Computed values

Crystal  Space group  System  Theory  Phonon frequency below which 50% of the heat is carried for a grain size of 100 nm [cm⁻¹]  Phonon frequency below which 90% of the heat is carried for a grain size of 100 nm [cm⁻¹]
orthorhombic C1 Cu1 F1 K1 O3  Pmc21  at 300 K  r²SCAN  64  259
orthorhombic Ca1 Fe3 O5  Cmcm  at 300 K  r2SCAN+U  104  286
trigonal Mg1 P2 Zn2  P-3m1  at 300 K  r²SCAN  76  167
ilmenite-type MnGeO3  R-3  at 600 K  r2SCAN+U  95  261